First-principles data

harmonic transition-state theory on RPBE//rev-vdW-DF2 run on CoH(PF₃)₄* → Co(PF₃)₄* + H* on Si-precovered Co/Si-terminated CoSi(100) (14.1 Si/nm²), 1.56 nm² of surface per periodic cell (remark: the surface itself rearranges; may be too fast, as any rise to the separated fragments isn't counted) finished: log10 of the reaction probability per collision from the gas (300 °C) = -10.5
harmonic transition-state theory on RPBE//rev-vdW-DF2 run on reaction Pt(CH3)3(Cp)* → Pt(cyclo[CCHCHCHCH])(CH3)3* + H* on Si-terminated PtSi(011) (axes b < a < c) precovered with 17.7 Pt per nm², 1.58 nm² of surface per periodic cell (remark: the surface itself rearranges; may be too fast, as any rise to the separated fragments isn't counted) finished: log10 of the reaction probability per collision from the gas (300 °C) = -13.0
harmonic transition-state theory on optB88-vdW//rev-vdW-DF2 run on reaction Mo(CH2CHCH2)Cp(CO)2* → Mo(CH2CHCH2)(CO)2* + (Cp)* on Mo(321) precovered with 6.6 CO per nm², 1.67 nm² of surface per periodic cell (remark: the same calculation in rev-vdW-DF2 missed its lab check on clean surfaces' barriers; the barrier may be far too high, as the path may not begin at the reactant's lowest pose; the path may rise further; any barrier to entering the layer is left out; only an estimate, as no saddle converged; may be too fast, as any rise to the separated fragments isn't counted) finished: log10 of the reaction probability per collision from the gas (300 °C, if the layer doesn't block it) = -1.4
harmonic transition-state theory on RPBE//rev-vdW-DF2 run on SiH₄(ads) → SiH₃(ads) + H(ads) on Si-terminated CoSi₂(111), CH₂CHCH₂-precovered at 6.3 nm⁻², 1.12 nm² of surface per periodic cell (remark: the barrier may be too high, as the path starts above the reactants' lowest state; the surface itself rearranges; the layer rearranges into a higher form than its reference, and a lower one may exist; the search may have missed a lower arrangement of the layer; the barrier may be too low, as DFT didn't follow the whole path) finished: log10 of the reaction probability per collision from the gas (300 °C, if the layer doesn't block it) = -27.5